compound; space group; system; functional; remark; γ_surf [J m-2]
Y₂IrNi; No. 38; (010) surface plane, slab thickness = 11.6 Å; TM; doubtful: it includes the strain energy of another functional's geometry; 1.69
Mg2Cd3Se2Te3; Imm2; (100) surface, 4.5 Å film; r2SCAN+rVV10; doubtful: it includes the strain energy of another functional's geometry; 0.38
Nb₅Fe; No. 65; (100) surface plane, slab thickness = 9.1 Å; MEAM (force field); -; 2.26
La₆RuSn₂; No. 189; (10-10) surface plane, slab thickness = 7.3 Å; GGA-PBEsol; -; 0.99
CsAuTeSe2; C2/c; (001) surface, 3.6 Å film; GGA-PBEsol; -; 0.14
SrMn₂F₆; No. 162; (10-11) surface plane, slab thickness = 14.0 Å; optB88-vdW; doubtful: it includes the strain energy of another functional's geometry; 0.66
FeRhPdZn; No. 216; (110) surface plane, slab thickness = 6.3 Å; r2SCAN+rVV10; -; 2.09
Pd₃Te₂; No. 63; (100) surface plane, slab thickness = 7.8 Å; PET-OMat-S (machine-learned potential); -; 0.46
TiVC₂; No. 194; (11-20) surface plane, slab thickness = 4.5 Å; HSE06; doubtful: it includes the strain energy of another functional's geometry; 3.38
Rb₂TeO₂F₄; No. 87; (101) surface plane, slab thickness = 15.3 Å; r²SCAN; -; 0.12
YInGaN3; P21; (100) surface, 10.6 Å film; r2SCAN+SOC; doubtful: it includes the strain energy of another functional's geometry; 1.65
CrPtNi₃; No. 12; (010) surface plane, slab thickness = 3.6 Å; GGA-PBEsol; -; 2.72
FeSi-type chromium monogermanide; -; (001) surface plane, slab thickness = 9.4 Å; GGA-PBEsol; doubtful; 1.75
Zr6C2N; P42/mnm; (110) surface, 7.7 Å film; GGA-PBEsol; -; 2.22
Sr₃MgIn₂; No. 123; (110) surface plane, slab thickness = 8.6 Å; vdW-DF-cx; doubtful: it includes the strain energy of another functional's geometry; 0.76
IrAl3; Cmcm; (001) surface, 12.7 Å film; MS-B86bl; doubtful: it includes the strain energy of another functional's geometry; 1.94